hexagonal GaN, gallium-site platinum (Pt$_\text{Ga}$), charge 0, spin 3/2, about C3v symmetry, nucleus: Ga with 4 N at 1.94 to 1.96 Å, 5.21 Å from the atom with the most spin by r2SCAN on HSE06 geometries → quadrupole coupling eQVzz/h of ⁶⁹Ga 3.31 MHz, net spin on the atom (in its Voronoi cell) 0.002 electrons